{"compound": "NbCo2B2", "space_group": "P21/m", "method": "r2SCAN", "main component Vzz of the EFG tensor at Nb [×10²¹ V/m²]": 3.62, "asymmetry parameter η of the Nb EFG tensor": 0.03, "Nb quadrupolar coupling magnitude [MHz]": 28.0, "highest NQR transition frequency for Nb [MHz]": 4.66}
{"compound": "Al5Sb3Se3", "space_group": "Pmm2, no. 25", "method": "r2SCAN+rVV10", "energy offset between the first and second valence bands [eV]": 0.56}
{"compound": "NaO2Y", "space_group": "C2/c, no. 15", "method": "r2SCAN", "elastic stiffness C44 [GPa]": 70.7, "elastic stiffness C55 [GPa]": 69.6, "elastic stiffness C66 [GPa]": 75.5, "elastic stiffness C15 [GPa]": -7.5, "elastic stiffness C25 [GPa]": -3.0, "elastic stiffness C35 [GPa]": -22.1}
{"compound": "Pt3Sn2", "space_group": "Cmcm, no. 63", "method": "r2SCAN", "atomic volume [Å3/atom]": 18.9}
{"compound": "AgBCaNi3", "space_group": "P6/mmm, no. 191", "method": "r2SCAN", "mean Bader charge on calcium atoms [e]": 1.37, "mean Bader charge on nickel atoms [e]": -0.22, "mean Bader charge on silver atoms [e]": -0.42, "mean Bader charge on boron atoms [e]": -0.29}
{"compound": "CsFeH6K2", "space_group": "I4/mmm, no. 139", "method": "HSE06", "calculated band-gap energy [eV]": 3.08}
{"compound": "F4MgO8V4", "space_group": "P1, no. 1", "method": "r2SCAN+U", "mean-field ordering temperature [K]": 12, "TCW [K]": 9.0, "magnon bandwidth [meV]": 11, "maximum magnon velocity v_max [km s⁻¹]": 1.1}
{"compound": "Ba3Ga2Pd", "space_group": "C2/c, no. 15", "method": "r2SCAN", "mean Bader charge on barium atoms [e]": 1.07, "mean Bader charge on palladium atoms [e]": -1.31, "mean Bader charge on gallium atoms [e]": -0.95}
{"compound": "Cr2La2O7Ra", "space_group": "I4/mmm, no. 139", "method": "r2SCAN+U", "ΔHf [eV atom⁻¹]": -3.11}
{"compound": "Ag5GaSn", "space_group": "C2/c", "method": "r2SCAN", "main component Vzz of the EFG tensor at Ga [×10²¹ V/m²]": 9.32, "asymmetry parameter η of the Ga EFG tensor": 0.14, "Ga quadrupolar coupling magnitude [MHz]": 38.5, "highest NQR transition frequency for Ga [MHz]": 19.3, "main component Vzz of the EFG tensor at Sn [×10²¹ V/m²]": 12.1, "asymmetry parameter η of the Sn EFG tensor": 0.49}
{"compound": "Br4Cs2HfI2", "space_group": "I4/mmm, no. 139", "method": "r2SCAN+rVV10", "in-plane (ab) hole effective mass [m0]": 1.9, "mh* (∥ c) [m0]": 0.78}
{"compound": "LuZnPO", "space_group": "R-3m", "method": "r2SCAN", "in-plane (ab) hole effective mass [m0]": 0.34, "mh* (∥ c) [m0]": 5.0}